When RhCo2Ni (Pmm2, #25) (uniaxial [010] strain of +2.4%) is calculated with PET-OMat-S (machine-learned potential), the volume is 12.0 Å³ per atom.
When ScB5P6 (Amm2, #38) is calculated with vdW-DF-cx, the density of states within about 0.4 eV of the Fermi level is 0.236 states/eV per atom.